DFT results

the RPA on two polymorphs (on r2SCAN's orbitals) predicts that SrSi2 (P4332) has a RPA energy relative to the other polymorph of 3 meV atom⁻¹.